Calculated properties

When LiYbNb<sub>2</sub>O<sub>6</sub>F (#119) is calculated with r²SCAN, the ε″ (interband, 3 eV) is 0.17 and the ε″ (interband, 5 eV) is 1.7. We ran r²SCAN on YNiRuGa2 (I-4m2) and found that its ε″ (interband, 0.5 eV) is 56, its ε″ (interband, 0.75 eV) is 28, its ε″ (interband, 1 eV) is 31, its ε″ (interband, 1.25 eV) is 27, its ε″ (interband, 1.5 eV) is 24 and its ε″ (interband, 2 eV) is 17. When Ba<sub>7</sub>Ru<sub>4</sub>O<sub>15</sub>Cl<sub>2</sub> (#166) is calculated with r²SCAN, the ε″ (interband, 3 eV) is 1.8 and the ε″ (interband, 5 eV) is 3.5. When Sr<sub>2</sub>Mg<sub>3</sub>AgSn<sub>4</sub> (#115) is calculated with r²SCAN, the ε″ (interband, 0.5 eV) is 38, the ε″ (interband, 0.75 eV) is 17, the ε″ (interband, 1 eV) is 12, the ε″ (interband, 1.25 eV) is 7.5, the ε″ (interband, 1.5 eV) is 11 and the ε″ (interband, 2 eV) is 16. We ran r²SCAN on Ti₂AuN MAX phase and found that its ε″ (interband, 3 eV) is 13 and its ε″ (interband, 5 eV) is 8.6. When ScRu<sub>2</sub>Al<sub>2</sub> (#127) is calculated with r²SCAN, the ε″ (interband, 3 eV) is 15 and the ε″ (interband, 5 eV) is 7.5. We ran r²SCAN on Y<sub>2</sub>Pd<sub>6</sub>P (#225) and found that its ε″ (interband, 0.5 eV) is 62, its ε″ (interband, 0.75 eV) is 79, its ε″ (interband, 1 eV) is 30, its ε″ (interband, 1.25 eV) is 20, its ε″ (interband, 1.5 eV) is 9.5 and its ε″ (interband, 2 eV) is 8.1. We ran r²SCAN on LaRuGa (#12) and found that its ε″ (interband, 3 eV) is 13 and its ε″ (interband, 5 eV) is 9.0.